Simulation summary

InIrCoHf (space group F-43m, #216) by r2SCAN → average volume per atom 16.3 Å3/atom
Al3IrSc3Ge2 (space group P-62m, #189) by r2SCAN → bulk modulus B 115 GPa
C13H15IO4 (space group P1, #1) by r²SCAN + spin-orbit coupling → energy separation of the spin-split valence bands 9 meV, valence-band spin-splitting constant 0.06 eV Å, energy separation of the spin-split conduction bands 0.00 meV, conduction-band spin-splitting coefficient α 0.08 eV Å
SrHf4P6O24 (space group R-3, #148) by r2SCAN → calculated lowest direct bandgap 5.89 eV, calculated E_gap with SO coupling 5.82 eV
AlIn2Sr2 (space group C2/m, #12) by r2SCAN → plasma energy ħω_p 2.63 eV, √⟨v_F²⟩ 4.39 ×10⁵ m/s, resistivity–mean free path product (ρλ) 33.2 ×10⁻¹⁶ Ω m², lowest free-carrier plasma energy 1.63 eV, maximum plasma frequency 3.52 eV, ρ0λ along the best axis 18.4 ×10⁻¹⁶ Ω m²
HfNiBaS3 (space group P21/m, #11) by r2SCAN → site-resolved magnetic moment (Ni) 0.10 Bohr magnetons
Ta4GaSi (space group P4/mcc) by r2SCAN → average QTAIM charge of Ta 0.64 e, average QTAIM charge of Ga -1.14 e, average QTAIM charge of Si -1.41 e
Fe2Se3 (space group C2/m, #12) by r2SCAN → spin polarization P at the Fermi energy 47 %